DFT results

| Crystal | Symmetry | Case | Functional | E_surf [J/m2] |
|---|---|---|---|---|
| MnFe6Co2 | C2/m | (40-1) surface | r2SCAN | 2.59 |
| TaW2B | Pmmn | (111) surface | r2SCAN | 3.45 |